{"formula": "bare Ru(0001)", "case": "tricarbonyl(trimethylenemethane)ruthenium adsorbed on a full inhibitor layer of p-toluidine (bound by toluidine → C7H8N* + ½ H2; 1.9 per nm²), less one molecule per cell,, 1.57 nm² cell", "xc": "rev-vdW-DF2//r²SCAN+rVV10", "remark": "not checked against measurements", "molecular adsorption energy (negative if bound) [eV]": -3.39}
{"formula": "a-SiO₂ (4.1 OH/nm²)", "case": "reaction C2H6ClSi* + H2 → C2H7ClSi + H* at a full inhibitor layer of dichlorodimethylsilane (bound by SiMe2Cl2 + H* → SiC2H6Cl* + HCl; 2.8 per nm²), lateral cell area: 1.45 nm²", "xc": "r²SCAN+rVV10", "remark": "one patch of a glass that a learned potential made; the slab has a lower form", "Bader charge of the reacting O atom at the transition state [e]": -1.55, "Bader charge of the reacting Si atom at the transition state [e]": 2.97}